We ran ωB97X-D3(BJ) on the gas-phase protonolysis TS for In(CH3)3 + PH3 → In(CH3)2(PH2) + CH4 (on the S = 0 spin surface) and found that its length of the developing hydrogen–carbon bond is 1.54 Å and its Mayer bond order of the incipient H···C bond is 0.33. When the product complex of the gas-phase protolysis MnCp2 + HBr → MnCpBr + CpH (sextet) is calculated with ωB97X-D3(BJ), the H–C distance (bond formed in the reaction) is 1.11 Å and the Mayer bond order of the H–C bond formed in the reaction is 0.91. When the transition state of the gas-phase protolysis Si(CH3)(OCH3)3 + CH3OH → Si(OCH3)4 + CH4 (singlet path) is calculated with ωB97X-D3(BJ), the length of the developing hydrogen–carbon bond is 1.35 Å and the Mayer bond order of the incipient H···C bond is 0.47. We ran ωB97X-D3(BJ) on the gas-phase adduct of Al(C2H5)2(NH2) with NH3 preceding protonolysis to Al(C2H5)(NH2)2 and C2H6 (spin-zero state) and found that its H–C distance (bond formed in the reaction) is 3.11 Å and its Mayer bond order of the H–C bond formed in the reaction is 0.00. We ran ωB97X-D3(BJ) on the transition state of the gas-phase protolysis Rh(MeCp)(chd) + N2H4 → Rh(NH2NH)(chd) + MeCpH (singlet path; MeCpH: 1-methylcyclopentadiene, chd: 1,3-cyclohexadiene) and found that its length of the developing hydrogen–carbon bond is 1.21 Å and its Mayer bond order of the incipient H···C bond is 0.69. We ran ωB97X-D3(BJ) on the transition state of the gas-phase protolysis RhCp(CO)2 + CH3CH2OH → Rh(CH3CH2O)(CO)2 + CpH (on the S = 0 spin surface) and found that its length of the developing hydrogen–carbon bond is 1.25 Å and its Mayer bond order of the incipient H···C bond is 0.63. We ran ωB97X-D3(BJ) on the product complex of the gas-phase protolysis Rh(C2H4)2Cp + PH3 → Rh(C2H4)2(PH2) + CpH (singlet) and found that its H–C distance (bond formed in the reaction) is 1.10 Å and its Mayer bond order of the H–C bond formed in the reaction is 0.94.